Calculated properties

## rhombohedral ordered In0.75Al0.25P (space group R3m)
PBEsol results
E_f: -0.28 eV atom⁻¹

## hexagonal Co4GePb (space group P-6m2)
SevenNet-0 (machine-learned potential) results
E_f: 0.25 eV atom⁻¹

## MoCoCdAl9 (space group P-6m2)
PET-OMat-S (machine-learned potential) results
E_f: -0.08 eV atom⁻¹

## trigonal In2GaAsSb2 (space group P3m1)
LDA results
E_f: -0.14 eV atom⁻¹

## trigonal NaBiSeTe (space group P3m1)
PET-OMAD-S+D3(BJ) (machine-learned potential) results
E_f: -0.34 eV atom⁻¹

## Pb2HfTiO6 (space group P4/mmm), started as P4/mmm
TPSS results
remark: doubtful: it includes the strain energy of another functional's geometry
E_f: -2.48 eV atom⁻¹

## MgWO4 (space group I41/amd)
PBEsol results
E_f: -2.36 eV atom⁻¹
observed: MgWO4 (P2/c): formation enthalpy = -366.3 kcal/mol, or -2.647 eV/atom (298 K)

## orthorhombic Pb3ZrTi2O9 (space group Pmm2)
BLYP results
remark: doubtful: it includes the strain energy of another functional's geometry
E_f: -2.43 eV atom⁻¹

## orthorhombic InSbSe4 (space group Cmmm)
MACE-MPA-0 (machine-learned potential) results
E_f: -0.07 eV atom⁻¹

## CsCl-type TiZn
PBEsol results
E_f: -0.21 eV atom⁻¹

## monoclinic Ni2CuAl5 (space group Pm)
PBEsol results
E_f: -0.31 eV atom⁻¹

## Ga4AsSb3 (space group Cmmm)
PBEsol results
remark: doubtful: it relaxed to a cell whose proportions differ from the given one's by over 8%
E_f: 0.10 eV atom⁻¹

## HfSiZr2O8 (space group I-42m)
MACE-MPA-0 (machine-learned potential) results
E_f: -3.39 eV atom⁻¹

## rhombohedral PbZnS2 (space group R-3m)
PBE results
E_f: -0.47 eV atom⁻¹

## tetragonal PbSi9 (space group I-4m2)
TPSS results
remark: doubtful: it includes the strain energy of another functional's geometry
E_f: 0.17 eV atom⁻¹

## rhombohedral Sr2CaGa3Ge3H3 (space group R3)
PBEsol results
E_f: -0.52 eV atom⁻¹